First-principles data

At the DFT-HSE06 level, C on Si's site near the interface of SiO2 on 4H-SiC(1-100) (2.0 Å into the 4H-SiC from interface 1, at a site bonded to 4 C) (remark: one site in one model; this method missed its lab check; includes rebonding) shows a vertical +1 → 0 trap level referenced to the VBM of 4H-SiC of 1.72 eV, an E_rel (q: +1 → 0, after the vertical transition) of 1.28 eV and a mass-weighted distortion ΔQ (+1/0) of 5.9 amu^½ Å.